Task: estimate the DD-PBE0 on HSE06 geometries result for Sc_Si in 4H-carborundum (4H polytype, charge 0, spin 1/2, on the quasi-cubic site of Si, about Cs symmetry, nucleus: C with 4 Si at 1.87 to 1.89 Å, 2.95 Å from the atom with the most spin, mean of 2 alike).
Answer: ¹³C Fermi contact term a 2.65 MHz, dipolar ¹³C hyperfine coupling constant T (A∥ = a_iso + 2T) 2.17 MHz and ∫(ρ↑ − ρ↓) dV over the atom's Voronoi cell 0.017 electrons

Q: What does PBE0-D3(BJ) on a saddle from the learned potential OrbMol-v2 give for the exchange reaction PtF6(g) + SiCl4(g) → PtClF5(g) + SiCl3F(g) (remark: not checked against measurements; DFT didn't confirm this saddle; strong spin-orbit coupling is left out)?
A: The transition-state electronic energy relative to the separated reactants, triplet path, step 1 of 2 is -13.7 kJ/mol.

Task: estimate the LAK on r2SCAN geometries result for an In atom (bonded to 5 O; 3.12 Å from the defect) at interstitial H (charge -1; as H on metal; nearest metals Ga at 1.6 Å, Ga at 2.1 Å, In at 3.1 Å, Ga at 3.3 Å and Ga at 3.4 Å) in amorphous InGaZnO_x (In/Ga/Zn molar ratio 1/4/1) (remark: such values missed their lab check, which had only other elements; a learned potential made the glass; usually not the lowest form at this charge; includes a lasting rearrangement of the glass).
Answer: ¹¹⁵In C_Q 115 MHz

Task: estimate the DFT-HSE06 result for near-interfacial V_O defect with one N atom added, a-SiO2 on a-InGaZnO4, model #2 (1.2 Å into the amorphous InGaZnO4 from interface 1) (remark: one site in one model).
Answer: net spin magnetic moment in charge state +5 0.00 Bohr magnetons, nearest-neighbour distance of the N atom (N–O), q = +5 1.192 angstrom and IAO partial charge on N (charge state +5) 0.24 e